Simulation summary

| crystal | system | functional | remark | intrinsic-atomic-orbital (IAO) charge of Si (ground state) [e] |
|---|---|---|---|---|
| model structure 3 for the SiO$_2$-on-Si(001) system | Si atom (bonded to 1 H at 1.69 Å and 4 Si at 2.34 to 2.49 Å; bonded to the added H; 7.8 Å into the Si from the interface) at interstitial H (charge -1; 8.9 Å into the Si from the interface) in a stack | DFT-HSE06 | one small model of the interface | 0.08 |
| SiO2 on the polar faces of 4H-SiC | Si atom (bonded to 1 H at 1.46 Å, 2 O at 1.63 to 1.67 Å and 1 C at 1.91 Å; bonded to the added H; 1.2 Å into the amorphous SiO2 from the interface at the C face (000-1) of 4H-SiC) at interstitial H (charge -1; 1.7 Å into the amorphous SiO2 from the interface at the C face (000-1) of 4H-SiC) in a stack | DFT-HSE06 | one small model of the interface; atoms move off their sites | 1.38 |
| HfO$_2$/SiO$_2$/(110) Si heterostructure | Si atom (bonded to 1 O at 1.66 Å and 3 Si at 2.38 to 2.40 Å; 0.6 Å into the Si from the Si/SiO2 interface at the channel's lower face) in a stack | DFT-HSE06 | one small model of the interface | 0.48 |
| interface model of orthorhombic HfO$_2$(100) on a-SiO$_2$ | Si atom (bonded to 4 O at 1.58 to 1.61 Å; 5.9 Å into the amorphous SiO2 from the interface) (the higher in binding energy of 2 such) in a stack | DFT-HSE06 | one small model of the interface | 1.86 |